Cd2SeTe (R3m), +2.4% biaxial strain in the (0001) plane; DFT-PBE; strain normal to the (0001) plane: -1.836 %
hexagonal MoSSe (P-6m2), under biaxial strain of -2% in the (0001) plane; PBE+D3(BJ); strain normal to the (0001) plane: 0.752 %
rhombohedral Al₈P₄Sb₃As (R3m), under biaxial strain of -4.5% in the (0001) plane; DFT-PBEsol; strain normal to the (0001) plane: 2.736 %
rhombohedral HfPbLa₂O₆ (R-3), under biaxial strain of +3% in the (0001) plane; DFT-PBE; strain normal to the (0001) plane: -1.461 %